Simulation summary

AuCoF6 (P-1), sheet, 2 layers by r2SCAN+rVV10 → ionisation energy 8.72 eV
Sc6IrRh3Sn2 (I4mm) by GGA-PBEsol → near-Fermi-level density of states (DOS, window half-width ≈ 0.4 eV) 0.509 states/eV per atom, energy relative to the composition-weighted average of Sc₃Ir₂Sn and Sc₃Rh₂Sn in their P4/mmm forms -2.200 meV/atom
Sc6BSe5 (C2/m), neutral Se vacancy (site 1 of 3), 36-atom cell by r²SCAN → average nearest-neighbor outward relaxation at the defect site -0.013 Å, greatest distance moved by any host atom 0.042 Å
PbSe2 (Pa-3), (110) surface, 10.1 Å film by HSE → CBM depth below vacuum 3.13 eV